Computed values

tetragonal MoGeSi (space group I4mm, tetragonal), +1% biaxial strain parallel to (001); DFT-LDA (remark: doubtful); density of electronic states g(E) within roughly 0.2 eV on either side of the Fermi level: 0.124 states/eV per atom
orthorhombic V2O5 (space group Pmmn, orthorhombic); DFT-LDA; hole eff. mass (directional harmonic avg.): 1.773 mₑ
cassiterite (SnO2), +0.8% biaxial strain parallel to (001); PBE+D3(BJ); computed VBM–CBM gap: 0.72 eV; vs lab value: SnO2 (P42/mnm): band gap 3.7 eV (n-type)
Fe7IrMnNi5 (space group P4mm); MACE-MPA-0 (machine-learned potential); elastic constant C44: 121.5 GPa; νH: 0.286; polycrystalline longitudinal sound velocity: 5.632 km/s; vt (polycrystal): 3.085 km/s; elastic-constant Debye temperature TD: 451.5 K
MgCu2O3 (space group P4mm); r²SCAN+rVV10 (remark: doubtful); density of electronic states g(E) within roughly 0.4 eV on either side of the Fermi level: 0.292 states/eV per atom
tetragonal SmFe2Pb2 (space group I4/mmm, tetragonal); DFT (PBE); density of electronic states g(E) within roughly 0.2 eV on either side of the Fermi level: 2.542 states/eV per atom; spin polarization near EF: 76.82 %; max. atomic spin moment ms: 5.635 μB
tetragonal ordered Si0.75Sn0.25 (space group P-4m2, tetragonal), +1.6% equibiaxial strain in (001), other strain components zero; r2SCAN meta-GGA; strain energy: 6.599 meV per atom; direction-averaged in-plane stress σip (positive for tension): 2.718 GPa
WPCl, nanosheet, +4% in-plane biaxial strain; DFT (PBE); lowest zone-center optical phonon frequency (negative if imaginary): 173.8 cm⁻¹